Computed values

* Sr2Ag2Zn in C2/m: r2SCAN nearest neighbours (Ag–Zn) 2.67 Å, nearest neighbours (Sr–Ag) 3.26 Å